SnRb₂I₆ in P2₁/c, monoclinic by HSE06 hybrid DFT → calculated direct gap Eg^dir 1.37 eV
ReGd₂O₅ in P4/n, tetragonal by r2SCAN meta-GGA → calculated direct gap Eg^dir 1.15 eV
zinc-blende AlP in F-43m by HSE06 hybrid DFT → calculated direct gap Eg^dir 4.16 eV, mass density 2.34 g/cc, decomposition energy ΔEd (compound minus competing phases) -567 meV/atom [expt.: smallest direct gap = 3.6 eV (298 K), density = 2.4 g/cm³ (cubic, 300 K)]
LiNaTeO₄ in P2/m, monoclinic by r2SCAN+rVV10 → calculated direct gap Eg^dir 2.99 eV